First-principles data

* gas-phase ligand exchange Cu(dmap)2 + SiH3N(CH3)2 → Cu(N(CH3)2)(dmap) + SiH3OCH(CH2N(CH3)2)(CH3), dmap: 1-dimethylamino-2-propoxide: ωB97X-D3(BJ) R_Cu–O (reacting bond in reactant 1) 1.88 Å, Mayer bond index for the Cu-O bond that reacts in the first reactant 1.17, Hirshfeld partial charge on the Cu atom of the first reactant 0.57 e, Si–N interatomic distance for the bond undergoing reaction in the second reactant 1.72 Å, Mayer bond order (MBO) of the reactive Si–N bond in the second reactant 1.11, Hirshfeld (stockholder) charge of silicon in the second reactant 0.34 e